Tl(0001) on La2O3(0001) (A-type sesquioxide structure)
functional: r2SCAN+rVV10
remark: this method failed a lab check: a work of adhesion's change between two substrates
work of separation: 0.480 J/m²
work of adhesion (at most twice the metal's surface energy): 0.479 J/m²
contact angle: 88.7 degrees

KCl(100)/SnO₂(100) junction, lattice match 2
functional: r2SCAN+rVV10 with HSE06 band edges
valence offset (film less substrate): 0.887 eV
conduction offset (film less substrate): 4.63 eV

monolayer SnS on Tl(0001)
functional: r2SCAN+rVV10 with HSE06 band edges
remark: this method failed a lab check: a barrier's change between two contacts, against spectra
electron barrier: 0.635 eV
hole barrier: 1.50 eV

Zr₅Ge₃(101̄0)/Ag₂SO₄(011)
functional: r2SCAN+rVV10
remark: this method failed a lab check: work of separation
work of separation: 2.55 J/m²

VNi₃(001)/tetragonal BaTiO₃(100)
functional: r2SCAN+rVV10
shortest distance across: 1.89 Å
interface dipole: 0.559 eV

(100) wurtzite-derived Mg₂SbN₃ surface
functional: r²SCAN
surface energy: 1.41 J/m²

CaCN₂(011̄2)/cubic ZnS(110) junction
functional: r2SCAN+rVV10 with HSE06 band edges
valence offset (film less substrate): -0.804 eV
conduction offset (film less substrate): 0.647 eV

ScPt(110) deposited on NdGaO₃(001)
functional: r2SCAN+rVV10 with HSE06 band edges
remark: this method failed a lab check: a barrier's change between two metals on one substrate; 4f levels left out
electron barrier: 1.77 eV
hole barrier: 3.91 eV

Mg₃MoO₆ (R3̄, rhombohedral)
functional: DD-r2SCANH with spin-orbit coupling
excess of the least direct gap over the band gap by DD-r2SCANH: 0.12 eV

ThOTe(001)/LiF(100)
functional: r2SCAN+rVV10
work of separation: 0.235 J/m²
shortest distance across: 3.20 Å
interface dipole: 0.0701 eV

HoHg(110)/MnPt(110)
functional: r2SCAN+rVV10
work of separation: 3.02 J/m²
shortest distance across: 2.62 Å
contact potential: -0.755 eV

a-SiO₂/(Ti,Sc)Ox/a-HfO₂ (Ti:Sc = 75:25 in the interlayer)
functional: r²SCAN
remark: a learned potential made the glass
threshold shift: -0.040 V
added thickness: 2.37 Å
energy per cation from its crystalline oxide: 0.137 eV

Nb₂AlC(0001)/Nb(111)
functional: r2SCAN+rVV10
work of separation: 4.06 J/m²
shortest distance across: 2.58 Å
contact potential: 0.910 eV

TiW on amorphous Al2O3
functional: r²SCAN
remark: a learned potential made the glass; this method failed a lab check: effective work function on HfO₂
effective work function: 3.72 eV

Ba0.5Sr0.5TiO3/SrTiO3 on KTaO3(001)
functional: a dielectric-dependent hybrid with spin–orbit coupling
remark: this method failed a lab check: barrier for electrons
electron barrier from the first layer into the second: 0.159 eV

Al(100)/Zn₃P₂(001)
functional: r2SCAN+rVV10
remark: this method failed a lab check: work of separation
work of separation: 0.988 J/m²